r²SCANh run on Na2PSe3 (space group Cmce) finished: calculated largest eigenvalue gap in the neighborhood of the Fermi level = 2.813 eV, calculated HOMO-LUMO energy gap ΔE_HL = 2.813 eV